Simulation summary

Formula & Space group & Method & Result \\
\hline
hexagonal CsMo$_3$S$_3$ & P6$_3$/m & r2SCAN+rVV10 & magnetic moment 0.00 μB per atom \\
LiV2N3 & Cmcm & r2SCAN & bulk modulus 118 GPa \\
rhombohedral Ca$_2$Ir$_3$O$_8$ & R$\bar{3}$m & time-dependent r2SCAN & main peak of electron energy loss by TDDFT 36.7 eV \\
tetragonal Se$_3$TeZn$_4$ & I$\bar{4}$2m & r2SCAN+rVV10 & formation energy -0.74 eV per atom \\